With RPBE on r2SCAN+rVV10 geometries, we obtain for a ferroelectric Pca2_1 Hf0.5Zr0.5O2(001) film sandwiched between W(110) electrodes under short-circuit conditions (8 cation planes thick, ordered alloy, bcc W strained to fit the film, abrupt single-domain model, polarization counted from cubic fluorite, with Nb in place of all the outermost cations and 1/2 O added for each outermost cation at its top interface, at the top electrode) (remark: the same calculation in r2SCAN+rVV10 missed its lab check; includes any change in the interface's bonding) a ΔφBn on switching P from pointing toward the electrode to pointing away from it of 0.19 eV.
Calculations on a shorted capacitor of polar (Pca21) Hf0.5Zr0.5O2 (001) between Mo(111) electrodes (8 cation planes thick, ordered alloy, bcc Mo strained to fit the film, abrupt single-domain model, polarization counted from cubic fluorite) with PBEsol on r2SCAN+rVV10 geometries (remark: the same calculation in r2SCAN+rVV10 missed its lab check; the electrode is strained by up to 6.3%; an electrode reconstructed; includes any change in the interface's bonding) yield a ΔφBn on switching P from pointing toward the electrode to pointing away from it of -0.71 eV.
With LDA on r2SCAN+rVV10 geometries, we obtain for a shorted capacitor of tetragonal (P4mm) PbTiO3 (001) between Pt(001) electrodes (17 cation planes thick, ending in PbO, fcc Pt strained to fit the film, abrupt single-domain model, with Ca in place of all the outermost cations at its top interface, at the top electrode) (remark: the same calculation in r2SCAN+rVV10 missed its lab check; carriers spilled into the film in r2SCAN+rVV10, so barriers and fields reflect a pinned band edge, not the interface; includes any change in the interface's bonding) a ΔφBn on switching P from pointing toward the electrode to pointing away from it of 1.57 eV.
With PBEsol with a finer k-mesh on r2SCAN+rVV10 geometries, we obtain for the Pt(111)/w-Al0.67Sc0.33N(0001)/Pt(111) capacitor in short circuit (8 cation planes thick, ordered alloy with zigzag chains of the rarer cation, fcc Pt strained to fit the film, abrupt single-domain model, with Al in place of all the outermost cations at its top interface, at the bottom electrode) (remark: the same calculation in r2SCAN+rVV10 missed its lab check; includes any change in the interface's bonding) a ΔφBn on switching P from pointing toward the electrode to pointing away from it of -0.41 eV.